When Pd impurity in zirconium nitride (ZrN) [#225] (rich limits set by the pure elements or spontaneous vacancies, ignoring other compounds) is calculated with PBEsol on r2SCAN geometries (remark: the same calculation in r2SCAN missed its lab check), the equilibrium activation energy of diffusion by N vacancies, from its most stable site (Zr-rich) is 3.37 eV and the equilibrium activation energy of diffusion by N vacancies, from its most stable site (N-rich) is 10.62 eV.

We ran PBEsol on r2SCAN geometries on dissolved Fe in VN [P-6m2] (rich limits set by the pure elements or spontaneous vacancies, ignoring other compounds) (remark: the same calculation in r2SCAN missed its lab check; this route is in doubt) and found that its equilibrium activation energy of diffusion by N vacancies, from its most stable site (V-rich) is 5.47 eV and its equilibrium activation energy of diffusion by N vacancies, from its most stable site (N-rich) is 13.74 eV.

We ran PBEsol on r2SCAN geometries on Ge impurity in niobium nitride (NbN) [#187] (rich limits set by the pure elements or spontaneous vacancies, ignoring other compounds) (remark: the same calculation in r2SCAN missed its lab check; this route is in doubt) and found that its equilibrium activation energy of diffusion by N vacancies, from its most stable site (Nb-rich) is 5.18 eV and its equilibrium activation energy of diffusion by N vacancies, from its most stable site (N-rich) is 12.54 eV.